DFT results

* La-Ag-In compound La$_3$Ag$_3$In (C2/m): r2SCAN electrons per atom (filled shells, In 5s) 1.3, band centre from the Fermi level (filled shells, In 5s) -5.63 eV, electrons per atom (filled shells, In 5p) 2.4, band centre from the Fermi level (filled shells, In 5p) -1.84 eV
* Zr$_4$GeC$_2$Bi (P-6m2): r2SCAN interband ε2 (0.5 eV) 49, interband ε2 (0.75 eV) 34, interband ε2 (1 eV) 30, interband ε2 (1.25 eV) 25, interband ε2 (1.5 eV) 19, interband ε2 (2 eV) 15